- near-interface Mg_Zn plus H in an a-HfO2/a-InGaZn4O7 stack, 2.3 Å into the amorphous InGaZn4O7 from interface 1: DFT-HSE06 (remark: one site in one model; shallow levels aren't counted) lowest-formation-energy charge state across the whole amorphous InGaZn4O7 band gap 1 e